tetragonal KBa₄BiP₂ (I4/mcm) was studied in r2SCAN+rVV10, where its mass density equals 4.74 g cm⁻³, its energy relative to competing phases equals 33 meV per atom and its E_coh equals 3.54 eV atom⁻¹.